DFT results

We ran SevenNet-0+D3(BJ) (machine-learned potential) on CsNaH2O2 [Pm] and found that its V/N is 17.9 Å³/atom.
When InGa2Al2AsSb4 [C2] is calculated with PET-OMAD-S (machine-learned potential), the V/N is 28.6 Å³/atom.
We ran DFT (PBE) on Li2HgI4 [P-42m] and found that its V/N is 38.4 Å³/atom.
We ran MACE-MPA-0 (machine-learned potential) on Ge3SiO8 [C2] and found that its V/N is 15.9 Å³/atom.
When Ta3Ti [Cmmm] is calculated with EAM (force field), the V/N is 18.0 Å³/atom.
When Mg2Be4P3N [Cm] is calculated with PET-OMAD-S (machine-learned potential), the V/N is 12.6 Å³/atom.
We ran PET-MAD-S 1.6 (machine-learned potential) on Ca2F3Br [R3m] and found that its V/N is 17.8 Å³/atom.
When In5As3Sb2 [Imm2] is calculated with DFT (PBE), the V/N is 32.2 Å³/atom.